Computed values

Fe$_3$PdNi$_6$(010) in No. 11, 8.1 Å thin film by PET-OMat-S (machine-learned potential) -> surface energy 1.86 J/m2
SrZnSn2 in P21/m, (010) surface, 11.3 Å film by HSE06 (remark: doubtful: it includes the strain energy of another functional's geometry) -> surface energy 0.58 J/m2